Compound  Case  Method  Remark  Core-level Hf 4f7/2 binding energy (from the vacuum level of the adsorbate-free surface, calibrated to one measured line) [eV]
hydroxylated m-HfO2(-111) slab with 2.3 singly coordinated and 2.3 bridge-bonded OH groups per nm² of surface  surface Hf atom (bonded to 6 O, and to S of the adsorbate; 1.8 Å below the adsorbate-free surface's top heavy atom) beside intact adsorbed MeSH, surface concentration Γ = 0.76 nm⁻²  PBEsol ΔSCF on r2SCAN+rVV10 geometries  its lab check passed, but had no case like this; its calibration, in a metal, may not carry over; less sure for a transition metal in a compound  21.07